formula & symmetry & functional & density [g/cm³] & mean distance to the nearest neighbour [Å] & lattice constant a [Å] & lattice constant b [Å] & β of the conventional cell [°] & mean distance from the Te site to its 3 nearest neighbours [Å] \\
\hline
monoclinic SnPt$_{2}$MoTe$_{8}$ & P2/m, monoclinic & r²SCAN+rVV10 & 8.290 & 2.733 & 7.086 & 3.969 & 91.62 & 2.775 \\